{"formula": "Ba2MgP2", "sg": "Cmc2_1", "case": "neutral P-site vacancy (V_P) (8-fold site), 30 atoms per supercell", "xc": "r2SCAN", "mean outward NN displacement Δr around the defect [Å]": 0.214, "maximum host-atom displacement [Å]": 0.267}